DFT results

[HSE06 hybrid DFT] c-Si, defect pair of a substitutional Se impurity and a Si vacancy, charge 0, spin 1, about C3v symmetry, nucleus: Se with 3 Si at 2.43 Å, part of the defect, 3.71 Å from the atom with the most spin (remark: the ground state is unsure; the isotropic part lacks core polarization; in a test radical the isotropic part was over 25% off the all-electron value): selenium-77 hyperfine interaction tensor eigenvalue closest to zero = -28.0 MHz, principal Se-77 HFCC of intermediate magnitude = -29.6 MHz, principal value of A(⁷⁷Se) with the largest magnitude = -29.6 MHz